formula	case	theory	intrinsic atomic orbital charge on Fe [e]	intrinsic atomic orbital charge on the maleate ligand [e]	mean intrinsic atomic orbital charge per water ligand [e]	intrinsic atomic orbital charge on the most positive H [e]	spin population on Fe
aqueous [Fe(C4H2O4)(H2O)4]⁺	octahedral, sextet, ligand bound by 2 carboxyl O; ligand, in any protonation state: maleate	ωB97M-V/SMD//B3LYP-D4 with no outer waters	1.95	-1.43	0.12	0.448	4.35